DFT results

At the r²SCAN level, monoclinic P21/c Hf0.5Zr0.5O2 with 3.12% cation-site Mg doping and 1.56% of O sites vacant for charge compensation (epitaxially strained to the (001) plane of the polar phase at -3% biaxial strain, in its own lowest-energy orientation, single Zr16Hf15MgO63 SQS) (remark: not checked against measurements) shows an energy relative to the polar Pca21 film of -42.5 meV per formula unit.